DFT results

RPBE run on diffusion of sulfur along the Σ3 (111)[1-10] symmetrical tilt grain boundary in face-centered cubic iridium (remark: the same calculation in r2SCAN missed its lab check; the defect probably lies lower away from the boundary) finished: energy of the S interstitial or interstitialcy above the most stable state of S there = 2.32 eV